First-principles data

Calculations on interstitial H in amorphous InGaZnO4 (charge +1, as a hydroxyl whose O is bonded to Ga at 1.88 Å, Zn at 2.06 Å, with the next O 1.77 Å from H) with r2SCAN (remark: a learned potential made the glass; this method's wavenumbers just missed their lab check) yield a harmonic wavenumber of the O–H stretching mode of 3237 cm⁻¹, an O-H bond length of 0.992 Å and a Bader atomic charge of H of 0.62 e.